optB86b-vdW on r2SCAN geometries run on RuSi in Pm3̄m, Au diffusion via vacancies, on the Ru sublattice, in a pair with one Ru vacancy (remark: not checked against measurements; an upper bound; activation energies built on it missed their lab check) finished: migration barrier (in all three dimensions) = 3.70 eV, top of the highest hop in which the guest moves (above the lowest guest-vacancy pair) = 1.92 eV
RPBE on r2SCAN geometries run on V₂AlC in P6₃/mmc, diffusion of interstitial Li (remark: not checked against measurements; a structure wasn't relaxed in its final electronic state) finished: migration barrier (within the (001) plane) = 0.63 eV, upper bound on the migration barrier (in all three dimensions) = 3.97 eV, solution energy at the highest saddle (against bulk Li) = 3.23 eV
r2SCAN meta-GGA run on diffusion of the pair of substitutional Cu and a vacancy on Ni sites along the Σ7 (321)[-111] symmetric tilt grain boundary in CsCl-type NiAl (remark: not checked against measurements) finished: migration barrier (along [-111]) = 2.13 eV, migration barrier (along [1-45]) = 2.21 eV, migration barrier in the easiest direction minus the bulk's = -0.69 eV, migration barrier in the easiest direction minus the bulk's, plus the segregation energy = -1.06 eV
PBEsol on r2SCAN geometries run on Re in P6₃/mmc, Li diffusion via vacancies, on the Re sublattice, in a pair with one Re vacancy (remark: not checked against measurements) finished: migration barrier (in all three dimensions) = 1.71 eV, top of the highest hop in which the guest moves (above the lowest guest-vacancy pair) = 0.88 eV, solute-vacancy binding energy (positive if they attract) = 0.15 eV
DFT (PBEsol) run on α-Co, vacancy-mediated vanadium diffusion on the Co sublattice, path: the lowest for long-range travel finished: migration barrier = 1.07 eV
RPBE on r2SCAN geometries run on OsAl in Pm3̄m, Sn diffusion via vacancies, on the Os sublattice, in a pair with one Os vacancy (remark: not checked against measurements; an upper bound; activation energies built on it missed their lab check) finished: migration barrier (in all three dimensions) = 2.93 eV, top of the highest hop in which the guest moves (above the lowest guest-vacancy pair) = 1.47 eV
r2SCAN meta-GGA run on anatase (TiO₂), diffusion of interstitial Pt, path: the lowest for long-range travel, charge +2 (remark: not checked against measurements) finished: migration barrier = 1.70 eV, migration volume (positive if pressure raises the barrier) = 4.3 Å³, slope of the migration barrier with tensile biaxial strain in the (001) plane = -1 meV/%, slope of the migration barrier with tensile strain under uniaxial stress along [100] (minimum over orientations) = -71 meV/%, slope of the migration barrier with tensile strain under uniaxial stress along [100] (maximum over orientations) = 70 meV/%
optB86b-vdW on r2SCAN geometries run on TiB₂ in P6/mmm, diffusion of interstitial In (remark: not checked against measurements) finished: migration barrier (within the (001) plane) = 3.43 eV, upper bound on the migration barrier (in all three dimensions) = 3.74 eV, energy of the true interstitial above the lowest form, where it takes a host atom's site = 3.14 eV, migration barrier as a true interstitial, never resting on a host atom's site = 0.28 eV
r2SCAN meta-GGA run on diffusion of the pair of substitutional Cl and a vacancy on Sc sites in bulk L12 Al3Sc (remark: not checked against measurements; a path might leave an antisite behind) finished: migration barrier = 2.52 eV
RPBE run on diffusion of the pair of substitutional Cu and a vacancy on Co sites along the Σ11 (113)[1-10] symmetric tilt grain boundary in fluorite CoSi2 (remark: not checked against measurements; a path might leave an antisite behind; a lower path may exist) finished: migration barrier (along [1-10]) = 3.94 eV, migration barrier (along [33-2]) = 3.94 eV, migration barrier in the easiest direction minus the bulk's = 1.46 eV, migration barrier in the easiest direction minus the bulk's, plus the segregation energy = -0.13 eV
HSE06 on r2SCAN geometries run on NbC in Fm3̄m, diffusion of interstitial Ti (remark: not checked against measurements; a hybrid on so coarse a k-mesh is unreliable in a metal) finished: migration barrier (in all three dimensions) = 0.84 eV
RPBE on r2SCAN geometries run on IrSi in Pnma, Os diffusion via vacancies, replacing iridium, paired with an iridium vacancy, b the shortest and c the longest axis (remark: not checked against measurements; an upper bound; activation energies built on it missed their lab check) finished: migration barrier (along [010]) = 2.76 eV, upper bound on the migration barrier (in all three dimensions) = 2.86 eV, top of the highest hop in which the guest moves (above the lowest guest-vacancy pair) = 2.76 eV
r2SCAN meta-GGA run on Ta in Im3̄m, diffusion of interstitial Be (remark: not checked against measurements; activation energies built on it missed their lab check) finished: migration barrier (in all three dimensions) = 0.26 eV
r2SCAN meta-GGA run on diffusion of the pair of substitutional Sn and a vacancy on Al sites along the Σ3 (112)[1-10] symmetric tilt grain boundary in CsCl-type IrAl (remark: not checked against measurements) finished: migration barrier (along [1-10]) = 3.05 eV, migration barrier (along [11-1]) = 3.56 eV, migration barrier in the easiest direction minus the bulk's = 0.52 eV, migration barrier in the easiest direction minus the bulk's, plus the segregation energy = -0.44 eV
PBEsol on r2SCAN geometries run on NbN in P6̄m2, diffusion of interstitial Fe (remark: not checked against measurements) finished: migration barrier (in all three dimensions) = 3.06 eV, solution energy at the highest saddle (against bulk Fe) = 9.30 eV
RPBE on r2SCAN geometries run on Os in P6₃/mmc, Nb diffusion via vacancies, on the Os sublattice, in a pair with one Os vacancy (remark: not checked against measurements) finished: migration barrier (within the (001) plane) = 2.96 eV, upper bound on the migration barrier (in all three dimensions) = 3.09 eV, top of the highest hop in which the guest moves (above the lowest guest-vacancy pair) = 1.91 eV, solute-vacancy binding energy (positive if they attract) = 0.16 eV
DFT (PBEsol) run on diffusion of the interstitial C along the coincidence interface of tetragonal MoSi2(110) with N-terminated WC-type TaN(0001), 4:9 supercell match, relative rotation 0.1°, with the strain (2.8% and 2.5%) applied to TaN (remark: the same calculation in r2SCAN missed its lab check; an idealized interface; metastable, as the host can rebuild around the defect; some host atoms leave their sites in the lowest form) finished: migration barrier (along [-111]) = 1.59 eV, migration barrier (in the plane, perpendicular to [-111]) = 1.59 eV, migration barrier in the easiest direction minus the bulk's = 1.18 eV, migration barrier in the easiest direction minus the bulk's, plus the segregation energy = -2.00 eV
optB86b-vdW on r2SCAN geometries run on TaC in Fm3̄m, Os diffusion via vacancies, on the C sublattice, in a pair with one C vacancy (remark: not checked against measurements; activation energies built on it missed their lab check) finished: migration barrier (in all three dimensions) = 2.65 eV, top of the highest hop in which the guest moves (above the lowest guest-vacancy pair) = 1.45 eV
optB86b-vdW on r2SCAN geometries run on NiSi in Pnma, Rh migration by the interstitial mechanism, axes b < a < c (remark: not checked against measurements) finished: migration barrier (along [010]) = 2.68 eV, migration barrier (within the (001) plane) = 3.10 eV, upper bound on the migration barrier (in all three dimensions) = 3.10 eV, solution energy at the highest saddle (against bulk Rh) = 2.82 eV, energy of the true interstitial above the lowest form, where it takes a host atom's site = 1.59 eV, migration barrier as a true interstitial, never resting on a host atom's site = 1.53 eV
DD-r2SCAN run on cubic Y₂O₃, diffusion of interstitial C, path: the lowest for long-range travel along one line, charge -2 (remark: not checked against measurements) finished: migration barrier = 1.59 eV
DFT (PBEsol) run on diffusion of the pair of substitutional Al and a vacancy on Si sites along the Σ3 (111)[1-10] symmetric tilt grain boundary in fluorite NiSi2 (remark: not checked against measurements) finished: migration barrier (along [1-10]) = 1.34 eV, migration barrier (along [11-2]) = 1.34 eV, migration barrier in the easiest direction minus the bulk's = 0.04 eV, migration barrier in the easiest direction minus the bulk's, plus the segregation energy = 1.23 eV
r2SCAN meta-GGA run on Pd₂Si in P6̄2m, diffusion of interstitial Re (remark: not checked against measurements; a lower path may be missing) finished: migration barrier (along [001]) = 2.76 eV, solution energy at the highest saddle (against bulk Re) = 5.16 eV, migration barrier as a true interstitial, never resting on a host atom's site = 2.65 eV
r2SCAN meta-GGA run on GaAs, diffusion of interstitial Pt, path: the lowest for long-range travel, charge 0 finished: migration barrier = 0.57 eV
RPBE run on diffusion of the pair of substitutional P and a vacancy on Si sites along the (211) twin boundary in C11b MoSi2 (remark: not checked against measurements) finished: migration barrier (along [1-20]) = 1.22 eV, migration barrier (along [21-5]) = 1.22 eV, migration barrier in the easiest direction minus the bulk's = 0.45 eV
optB86b-vdW on r2SCAN geometries run on HfC in Fm3̄m, Mn diffusion via vacancies, on the Hf sublattice, in a pair with one Hf vacancy (remark: not checked against measurements; a lower path may be missing; activation energies built on it missed their lab check) finished: migration barrier (in all three dimensions) = 4.88 eV, top of the highest hop in which the guest moves (above the lowest guest-vacancy pair) = 4.34 eV
DFT (PBEsol) run on zinc-blende InP in F-43m, Ta migration by the interstitial mechanism, path: the lowest for long-range travel, charge +4 finished: migration barrier = 1.98 eV
HSE06 hybrid DFT run on hexagonal La₂O₃, diffusion of interstitial Pd, path: the lowest for long-range travel within one plane, charge +2 (remark: not checked against measurements) finished: migration barrier = 1.74 eV
r2SCAN meta-GGA run on TiC in Fm3̄m, Ir diffusion via vacancies, on the Ti sublattice, in a pair with one Ti vacancy (remark: not checked against measurements; activation energies built on it missed their lab check) finished: migration barrier (in all three dimensions) = 6.63 eV, top of the highest hop in which the guest moves (above the lowest guest-vacancy pair) = 6.63 eV
DFT (PBEsol) run on diffusion of the pair of substitutional Mn and a vacancy on Ti sites along the (131) twin boundary in C54 TiSi2, with a the shortest axis and c the longest (remark: not checked against measurements; a lower path may exist) finished: migration barrier (along [10-1]) = 4.00 eV, migration barrier (in the plane, perpendicular to [10-1]) = 4.56 eV, migration barrier in the easiest direction minus the bulk's = -0.11 eV, migration barrier in the easiest direction minus the bulk's, plus the segregation energy = -1.34 eV
r2SCAN meta-GGA run on rutile SnO2 in P42/mnm, V migration by the interstitial mechanism, path: the lowest for long-range travel along one line, charge +4 (remark: not checked against measurements) finished: migration barrier = 0.59 eV, migration volume (positive if pressure raises the barrier) = 3.2 Å³
r2SCAN meta-GGA run on Ni₂Al₃ in P3̄m1, Co diffusion via vacancies, on the Al sublattice, in a pair with one Al vacancy (remark: not checked against measurements; an upper bound; activation energies built on it missed their lab check) finished: migration barrier (within the (001) plane) = 1.08 eV, upper bound on the migration barrier (in all three dimensions) = 1.12 eV, top of the highest hop in which the guest moves (above the lowest guest-vacancy pair) = 1.07 eV
HSE06 hybrid DFT run on zinc-blende CdTe in F-43m, F migration by the interstitial mechanism, path: the lowest for long-range travel, charge -1 (remark: not checked against measurements) finished: migration barrier = 0.89 eV, migration volume (positive if pressure raises the barrier) = -2.1 Å³, slope of the migration barrier with tensile biaxial strain in the (001) plane (minimum over orientations) = -30 meV/%, slope of the migration barrier with tensile biaxial strain in the (001) plane (maximum over orientations) = 20 meV/%, slope of the migration barrier with tensile strain under uniaxial stress along [110] (minimum over orientations) = -44 meV/%, slope of the migration barrier with tensile strain under uniaxial stress along [110] (maximum over orientations) = 14 meV/%